Simulation summary

According to PBEsol ΔSCF on r2SCAN+rVV10 geometries, a surface Zn atom (bonded to H and 3 O; 1.0 Å below the adsorbate-free surface's top heavy atom) beside reacted SiH4 (split into SiH3 (on O) and H (on Zn)) on (0001)-oriented wurtzite-phase ZnO, surface-hydroxylated to 5.6 bridging OH groups/nm² (coverage 0.92 per nm²) (remark: its lab check passed, but had no case like this; the slab has an unscreened polarization field; the slab's own field lowers the top's lines by roughly 0.2 eV against the substrate's; other products may be lower) has a XPS chemical shift of Zn 2p3/2 from the substrate component of -0.06 eV.